DFT results

Calculations on VMo2Se2Te4 (space group No. 156) (constrained to the HfMo2Se2Te4 lattice) with HSE06 yield a largest spin moment on one atom of 1.645 μB.

Calculations on TiCo3Pd5 (space group No. 44) with r2SCAN yield a density of 10.09 g/cm³, a mean distance to the nearest neighbour of 2.634 Å, a lattice constant a of 3.780 Å, a lattice constant b of 8.085 Å, a lattice constant c of 8.148 Å and a mean distance from the Pd site to its 12 nearest neighbours of 2.703 Å.